Calculations on the (10-10) surface of Sr2NH (R-3m) (6.5 Å film) with r2SCAN meta-GGA yield a WF of 1.8 eV.
With r²SCAN+D4, we obtain for a neutral P-on-I antisite in Ba2PI (R-3m) (28-atom cell) a net spin magnetic moment per cell of 2 Bohr magnetons and a largest on-site spin moment of 0.951 Bohr magnetons.